reaction MoI4* + SiI3* → MoI3* + SiI4* on Si-terminated hexagonal MoSi2(10-11) by rev-vdW-DF2 (remark: the surface itself rearranges) -> Mo-I separation at the saddle point for the dissociating bond 3.42 Å, I–Si distance in the transition state, forming bond 2.81 Å, rigid-slab imaginary frequency at the first-order saddle point, given as a positive number 51 cm-1, net charge on the adsorbate at the saddle point (Bader partitioning) -0.79 e, zero-point energy correction to the forward activation energy -0.01 eV
the reaction MoI4* + Si* → MoI3* + SiI* on Mo(110) precovered with 10.7 Si per nm², 1.12 nm² cell by rev-vdW-DF2 (remark: a lower path, on which other bonds change too, may exist) -> Mo-I separation at the saddle point for the dissociating bond 3.00 Å, I–Si distance in the transition state, forming bond 2.94 Å, rigid-slab imaginary frequency at the first-order saddle point, given as a positive number 26 cm-1, net charge on the adsorbate at the saddle point (Bader partitioning) -0.52 e, zero-point energy correction to the forward activation energy 0.00 eV